DFT results

At the r²SCAN level, HfIn2O5 (space group Pnma) shows a magnetic moment of 0.00 μ_B/atom.

At the r²SCAN level, beta-SrCN2 (space group R-3m) shows a magnetic moment of 0.00 μ_B/atom.

According to r2SCAN+rVV10, InAsTe3 (space group R3m) has a magnetic moment of 0.00 μ_B/atom.

At the r²SCAN level, Ir5La8Ba (space group C2/m) (remark: the magnetic order is undecided) shows a magnetic moment of 0.03 μ_B/atom.

At the r²SCAN level, SnCdCuAgS4 (space group I-4) shows a magnetic moment of 0.00 μ_B/atom.

According to r2SCAN+rVV10, Ge3TeSe2 (space group P-3m1) has a magnetic moment of 0.00 μ_B/atom.

At the r2SCANh level, SnLi2Se3 (space group Cc) shows a magnetic moment of 0.00 μ_B/atom.

According to r2SCAN+rVV10, SnCuLa3Se7 (space group P63) has a magnetic moment of 0.00 μ_B/atom.

According to r²SCAN, La3AgSiS7 (space group P63) has a magnetic moment of 0.00 μ_B/atom.

According to r2SCAN+rVV10, NaCs3S2 (space group P21/m) has a magnetic moment of 0.00 μ_B/atom.

According to r²SCAN, ErTb6Te8 (space group Fm-3m) (remark: 4f moments left out) has a magnetic moment of 0.00 μ_B/atom.

At the r2SCAN+U level, V2ZnSrO7 (space group P21/c) shows a magnetic moment of 0.00 μ_B/atom.

According to r²SCAN, Hg4Na6Cs (space group P-6m2) has a magnetic moment of 0.00 μ_B/atom.

At the r²SCAN level, SnMg2SiN4 (space group I-4) shows a magnetic moment of 0.00 μ_B/atom.

According to r²SCAN, Ba3MgIr2O9 (space group P63/mmc) (remark: the magnetic order is undecided) has a magnetic moment of 0.27 μ_B/atom.

At the r²SCAN level, NbHfNa3Si3O12 (space group Cc) shows a magnetic moment of 0.00 μ_B/atom.

According to r2SCAN+rVV10, Ca4Te3S (space group P-4m2) has a magnetic moment of 0.00 μ_B/atom.

At the r²SCAN level, B-Ta2O5 shows a magnetic moment of 0.00 μ_B/atom.

At the r²SCAN level, SrSi2B2O8 (space group Pnma) shows a magnetic moment of 0.00 μ_B/atom.

According to HSE, CdCu2GeTe3S (space group Cm) has a magnetic moment of 0.00 μ_B/atom.

According to r2SCAN+U, Co2CaF6 (space group P-31m) (remark: the magnetic order is undecided) has a magnetic moment of 0.67 μ_B/atom.

According to r²SCAN, Ca3Ge2P4 (space group P21/c) has a magnetic moment of 0.00 μ_B/atom.

At the r2SCAN+D4 level, Bi4GeTe7 (space group P-3m1) shows a magnetic moment of 0.00 μ_B/atom.

According to r²SCAN, Sc3SeS2 (space group P-3m1) has a magnetic moment of 0.00 μ_B/atom.

According to r2SCAN+U, kagome-staircase V2Ni3O8 (remark: the magnetic order is undecided) has a magnetic moment of 0.15 μ_B/atom.

According to r²SCAN, AgAlGeO4 (space group R3c) has a magnetic moment of 0.00 μ_B/atom.

According to r²SCAN, wurtzite-derived Zn2SbN3 has a magnetic moment of 0.00 μ_B/atom.

At the r²SCAN level, ScCuKTe3 (space group Cmcm) shows a magnetic moment of 0.00 μ_B/atom.

According to r²SCAN, InAlN2 (space group I-42d) has a magnetic moment of 0.00 μ_B/atom.

At the r2SCAN+U level, CoNdCaO4 (space group I4mm) (remark: 4f moments left out) shows a magnetic moment of 0.00 μ_B/atom.

According to r²SCAN, MgBeSn2P4 (space group I-4) has a magnetic moment of 0.00 μ_B/atom.

According to GGA-PBEsol, Pd3P (space group Pnma) has a magnetic moment of 0.00 μ_B/atom.